CuAlGeTe4 (space group I-4); r²SCAN+rVV10 shifted to the HSE06 gap; calculated absorption edge offset above Eg: 0.60 eV; threshold energy for direct absorption of 10 per micrometer: 1.69 eV; α_direct at λ = 589 nm: 34 per μm; limiting efficiency of a 0.5-micrometre-thick solar cell based on the direct absorption spectrum: 14.7 %
monoclinic ZrLi2Se3 (space group #12); r²SCAN shifted to the HSE06 gap; calculated absorption edge offset above Eg: 0.61 eV; threshold energy for direct absorption of 10 per micrometer: 2.48 eV; α_direct at λ = 589 nm: 0.052 per μm; limiting efficiency of a 0.5-micrometre-thick solar cell based on the direct absorption spectrum: 11.6 %